First-principles data

| formula | system | functional | remark | E$_{TS}$ − E(separated reactants) [eV] | energy barrier with respect to the adsorbed state [eV] | TS energy on the inhibited surface relative to that on the uninhibited surface, each at its best site [eV] |
|---|---|---|---|---|---|---|
| Mo (110), bare | reaction Mo(NMe2)4 → C8H23MoN4* + H* (by C-H scission; Mo(NMe2)4 = tetrakis(dimethylamido)molybdenum) at a full inhibitor layer of butanethiol (bound by BuSH → C4H9S* + ½ H2; 5.9 per nm²), 1.54 nm² cell | optB88-vdW//r2SCAN+rVV10 | not checked against measurements; a structure isn't fully relaxed; from a constrained structure, not a true saddle; its electronic state is in doubt; the inhibitors move aside, over an unknown barrier | 6.53 | 7.18 | 9.95 |